DFT results

Li2BaSiSe4 (I-42m) by r2SCAN+rVV10 => hole mass (in the ab plane) 0.70 m_e, hole mass (along c) 1.1 m_e
LaWN3 (R3c, rhombohedral) by r2SCAN => elastic constant (C11) 346 GPa, elastic constant (C12) 165 GPa, elastic constant (C13) 91.9 GPa, elastic constant (C33) 277 GPa, elastic constant (C44) 46.5 GPa, elastic constant (C14) 45.7 GPa